Task: estimate the r²SCAN result for YMg$_{3}$Zn$_{8}$ intermetallic (R3m, No. 160).
Answer: average QTAIM atomic volume of Y 16.4 Å^3, average QTAIM atomic volume of Mg 6.9 Å^3 and average QTAIM atomic volume of Zn 20.6 Å^3